formula	symmetry	method	result	lab value
rhombohedral ZnAlAsS	No. 160	r²SCAN	theoretical density 3.89 g/cm3; decomposition energy ΔE_d (compound minus competing phases) 3 meV/atom; atomisation energy per atom 3.52 eV atom⁻¹	-
cubic Fe3Co4Ga	No. 229	r²SCAN	theoretical density 8.56 g/cm3; decomposition energy ΔE_d (compound minus competing phases) 20 meV/atom; atomisation energy per atom 4.69 eV atom⁻¹; density of states at the Fermi level 0.18 per eV per atom	-
orthorhombic Mg2Rh3Si	No. 65	r²SCAN	theoretical density 7.74 g/cm3; decomposition energy ΔE_d (compound minus competing phases) 6 meV/atom; atomisation energy per atom 4.83 eV atom⁻¹; density of states at the Fermi level 0.22 per eV per atom	-
Ag2HgSe2	P21/c	r²SCAN+rVV10	theoretical density 8.49 g/cm3; decomposition energy ΔE_d (compound minus competing phases) 10 meV/atom; atomisation energy per atom 2.66 eV atom⁻¹	-
orthorhombic SrCdO2	No. 62	r²SCAN	theoretical density 6.37 g/cm3; decomposition energy ΔE_d (compound minus competing phases) -7 meV/atom; atomisation energy per atom 4.26 eV atom⁻¹	-
hexagonal Zr10Sn3Bi3	No. 189	r²SCAN+rVV10	theoretical density 8.54 g/cm3; decomposition energy ΔE_d (compound minus competing phases) 7 meV/atom; atomisation energy per atom 5.43 eV atom⁻¹; density of states at the Fermi level 0.62 per eV per atom	-
orthorhombic PbSc2S4	No. 62	r²SCAN	theoretical density 4.65 g/cm3; decomposition energy ΔE_d (compound minus competing phases) -5 meV/atom; atomisation energy per atom 4.99 eV atom⁻¹	PbSc2S4 (orthorhombic): density = 4.711 g/cm³ (X-ray density)
chalcopyrite Ga0.5Al0.5As	-	r²SCAN+rVV10	theoretical density 4.52 g/cm3; decomposition energy ΔE_d (compound minus competing phases) 4 meV/atom; atomisation energy per atom 3.74 eV atom⁻¹	-
monoclinic Nb2BeSi	No. 11	r²SCAN	theoretical density 6.52 g/cm3; decomposition energy ΔE_d (compound minus competing phases) -49 meV/atom; atomisation energy per atom 5.98 eV atom⁻¹; density of states at the Fermi level 0.24 per eV per atom	-
PdAu3	I4/mmm	r²SCAN+rVV10	theoretical density 17.51 g/cm3; decomposition energy ΔE_d (compound minus competing phases) -2 meV/atom; atomisation energy per atom 4.06 eV atom⁻¹; density of states at the Fermi level 0.30 per eV per atom	-
orthorhombic Ca2ZnO3	No. 36	r²SCAN	theoretical density 3.65 g/cm3; decomposition energy ΔE_d (compound minus competing phases) 100 meV/atom; atomisation energy per atom 4.95 eV atom⁻¹	-
SbSi3Te6	P21/m	r²SCAN+rVV10	theoretical density 5.66 g/cm3; decomposition energy ΔE_d (compound minus competing phases) 187 meV/atom; atomisation energy per atom 3.16 eV atom⁻¹; density of states at the Fermi level 0.36 per eV per atom	-